First-principles data

Formula & Symmetry & System & Theory & Remark & Result \\
\hline
V2GaC & P63/mmc & +3.6% uniaxial strain along [11-20], other dimensions held & r²SCAN & - & mean nearest-neighbour (NN) spacing 2.184 Å; minimum distance from V to its nearest neighbors 2.008 Å; longest V bond length in the first coordination shell 2.038 Å \\
Ag10InSn & C2/m, no. 12 & - & r²SCAN & - & V/N 18.1 Å³/atom \\
Mo2TiC3 & I4/mmm, no. 139 & - & PET-OMAD-S (machine-learned potential) & - & E_form -0.31 eV atom⁻¹ \\
LaZnAl & Imm2, no. 44 & +1% biaxial strain in the (001) plane & GGA-PBEsol & - & V/N 22.4 Å³/atom \\
Pd2AuAl & P4/mmm, no. 123 & - & HSE & - & E_form -0.76 eV atom⁻¹ \\
Hf3N2 & C2/m, no. 12 & - & DFT-LDA & - & calculated VBM–CBM gap 0.00 eV \\
cubic BaFeO3 & Pm-3m, no. 221 & - & GGA-PBEsol & - & lowest optical phonon frequency at Γ (imaginary shown as negative) 172.3 cm^-1 \\
GeAlSbSe & P3m1 & - & HSE06+D3(BJ) & - & electron band mass 0.34 m_0 \\
CoPtGe2Si2 & R-3m, no. 166 & - & GGA-PBEsol & - & E_form -0.40 eV atom⁻¹ \\
Ni5Au & P4/mmm, no. 123 & - & DFT-LDA & - & electronic density of states near the Fermi level (within about 0.2 eV) 1.670 states/eV per atom; spin polarization around the Fermi energy -75.64 %; largest on-site spin moment 0.601 μ_B \\
Cs2YbCl4 & I4/mmm, no. 139 & +0.75% biaxial strain in the (001) plane & HSE & - & calculated VBM–CBM gap 2.78 eV \\
CaSnTe2 & P4/mmm & - & GGA-PBEsol & - & crystal density 5.487 g/cm³; mean nearest-neighbour (NN) spacing 3.145 Å; mean bond length at the Sn site for 6-fold coordination 3.152 Å; mean bond length at the Ca site for 6-fold coordination 3.152 Å \\
YSAt & P21/m, no. 11 & on the lattice of BiSAt & r²SCAN & - & mean nearest-neighbour (NN) spacing 2.857 Å; mean Y-site bond distance (CN = 3) 2.644 Å \\
NaMg2AlS4 & I-42m, no. 121 & +1.2% biaxial strain in the (100) plane & r²SCAN & without LO-TO splitting & highest Γ-point phonon frequency 436 cm^-1 \\
Sc2ZnAl & Pmma & - & AM05 & doubtful: it includes the strain energy of another functional's geometry & E_form -0.42 eV atom⁻¹ \\
Pd2AgSb & Fm-3m, no. 225 & - & MACE-MPA-0 (machine-learned potential) & - & G_H 19.84 GPa; VRH Young's modulus 56.15 GPa; c11 122.5 GPa; c12 104.5 GPa; c44 33.44 GPa; ν_H 0.415 \\